DFT results

(101)-oriented orthorhombic FeCo2Ge2 surface (#51), terminated by a half layer of Ge, with FeCo beneath and, on the other side, terminated by a half layer of Ge, with Ge and Co beneath / r²SCAN / average surface energy of the two slab faces: 1.82 J m⁻² / isotropic part of the mean tensile surface stress: 0.9 N/m
Zr6NiAl2 (P-62m), (0001) surface, ending in Zr3Ni over Zr3Al2 and, on the other side, ending in Zr3Al2 over Zr3Ni / r²SCAN / average surface energy of the two slab faces: 1.88 J m⁻² / isotropic part of the mean tensile surface stress: 1.8 N/m
(110)-oriented tetragonal AgAlGeO4 surface (#82), O-terminated, with Ge beneath and, on the other side, O-terminated, with AgAl beneath / r²SCAN / average surface energy of the two slab faces: 1.57 J m⁻² / energy of occupied surface states above the valence band maximum: 0.65 eV / isotropic part of the mean tensile surface stress: 0.1 N/m
Sc5SiSe5 (C2/m), (001) surface, ending in ScSe over ScSe and ScSi and, on the other side, ending in Se over ScSe / r²SCAN / average surface energy of the two slab faces: 0.81 J m⁻² / isotropic part of the mean tensile surface stress: 0.4 N/m